Cu2InAlS4 in I-42m by r2SCAN meta-GGA -> rms displacement along one axis at 298 K (Cu) 0.126 Å, rms displacement along one axis at 298 K (In) 0.100 Å, rms displacement along one axis at 298 K (Al) 0.090 Å, rms displacement along one axis at 298 K (S) 0.094 Å
Cu3AsS4 in P-43m by r2SCAN meta-GGA -> rms displacement along one axis at 298 K (Cu) 0.118 Å, rms displacement along one axis at 298 K (As) 0.086 Å, rms displacement along one axis at 298 K (S) 0.097 Å
FeTiO3 in P1 by r2SCAN+U -> rms displacement along one axis at 298 K (Fe) 0.074 Å, rms displacement along one axis at 298 K (Ti) 0.066 Å, rms displacement along one axis at 298 K (O) 0.076 Å
6R-TaSe2 by r2SCAN+rVV10 -> rms displacement along one axis at 298 K (Ta) 0.080 Å, rms displacement along one axis at 298 K (Se) 0.081 Å
PdGeO4 in C2/m by r2SCAN+rVV10 -> rms displacement along one axis at 298 K (Pd) 0.062 Å, rms displacement along one axis at 298 K (Ge) 0.069 Å, rms displacement along one axis at 298 K (O) 0.075 Å
Y3Co2Ge4 in C2/m by r2SCAN meta-GGA -> rms displacement along one axis at 298 K (Y) 0.076 Å, rms displacement along one axis at 298 K (Co) 0.079 Å, rms displacement along one axis at 298 K (Ge) 0.079 Å
Li2PtO3 in C2/m by r2SCAN meta-GGA -> rms displacement along one axis at 298 K (Li) 0.130 Å, rms displacement along one axis at 298 K (Pt) 0.056 Å, rms displacement along one axis at 298 K (O) 0.078 Å
ordered Ba0.5Sr0.5S in P4/nmm by r2SCAN+rVV10 -> rms displacement along one axis at 298 K (Ba) 0.094 Å, rms displacement along one axis at 298 K (Sr) 0.101 Å, rms displacement along one axis at 298 K (S) 0.101 Å